Simulation summary

Au7CsRb3Sn2 (R3m, rhombohedral) by PET-OMat-S (machine-learned potential) → bulk modulus B 33 GPa
Ge2MoNbSi2 (Pm, monoclinic) by PET-MAD-S 1.6 (machine-learned potential) → bulk modulus B 161 GPa
AlAs3Ga4P2 (R3m, rhombohedral) by PET-OMat-S (machine-learned potential) → bulk modulus B 66 GPa
In (I4/mmm, tetragonal) by LDA → bulk modulus B 48 GPa; vs expt.: bulk modulus 41.1 GPa (300 K)
FeNiS2Tl (I-4m2, tetragonal) by SevenNet-0 (machine-learned potential) (remark: not the ground state) → bulk modulus B 37 GPa
ordered CaTe0.75Se0.25 (Pm-3m, cubic) by PET-OMat-S (machine-learned potential) → bulk modulus B 37 GPa
Al5As3InP3 (Cm, monoclinic) by PET-OMat-S (machine-learned potential) → bulk modulus B 71 GPa
AgInY (I4mm, tetragonal) by PBE → bulk modulus B 62 GPa
As4Ga4InSb (R3m, rhombohedral) by PBEsol → bulk modulus B 61 GPa
Ag2AlGaTe4 (I-4) by WC → bulk modulus B 52 GPa
As2MnNiO6 (R3m, rhombohedral) by PET-OMat-S (machine-learned potential) → bulk modulus B 76 GPa
ordered Si0.5Sn0.375Ge0.125 (Pm-3m, cubic) by PBE → bulk modulus B 70 GPa
NiSi2Ti (P4/mmm, tetragonal) by PET-OMat-S (machine-learned potential) → bulk modulus B 144 GPa
GePtSiTi (Pmc2_1, orthorhombic) by PET-OMAD-S (machine-learned potential) (remark: doubtful: it relaxed to a cell whose proportions differ from the given one's by over 8%) → bulk modulus B 148 GPa
CNNbTi (I-4m2, tetragonal) by PET-OMat-S (machine-learned potential) → bulk modulus B 273 GPa
Sc2GeSiO7 (Cm) by SevenNet-l3i5 (machine-learned potential) → bulk modulus B 147 GPa
Sn4Ge9Si3 (P3m1) by GFN1-xTB (tight binding) → bulk modulus B 63 GPa
AgCu2Sn (Cmcm, orthorhombic) by PBEsol → bulk modulus B 117 GPa
Pb2SSe (Cm) by PBE → bulk modulus B 28 GPa
InSn3 (I4/mmm, tetragonal) by PBE → bulk modulus B 44 GPa
AlIn2N8Sc4Y (C2/m, monoclinic) by PET-MAD-S 1.6 (machine-learned potential) → bulk modulus B 195 GPa
VCrF6 (R-3) by LDA → bulk modulus B 66 GPa
AsP3 (R-3m, rhombohedral) by LDA → bulk modulus B 65 GPa
AgAu2C6N6Rb3 (P-1, triclinic) by PET-OMat-S (machine-learned potential) → bulk modulus B 10 GPa
HfO4Zn2 (Fd-3m, cubic) by MACE-MPA-0 (machine-learned potential) → bulk modulus B 141 GPa
HfLi7NaO6 (P1, triclinic) by SevenNet-0 (machine-learned potential) → bulk modulus B 73 GPa
SbScSeTe2 (R3m, rhombohedral) by PET-OMAD-S+D3(BJ) (machine-learned potential) → bulk modulus B 48 GPa
CdMoO6Sn (P312, trigonal) by PBE → bulk modulus B 103 GPa
Pb2PF (R-3m) by PET-MAD-S 1.6 (machine-learned potential) → bulk modulus B 48 GPa
In3Al2GaP2As4 (C2) by MACE-MPA-0 (machine-learned potential) → bulk modulus B 66 GPa
ordered Si0.875Ge0.125 (P-43m, cubic) by PET-OMat-S (machine-learned potential) → bulk modulus B 84 GPa
Al2GaLi3O6 (C2/m, monoclinic) by revPBE → bulk modulus B 128 GPa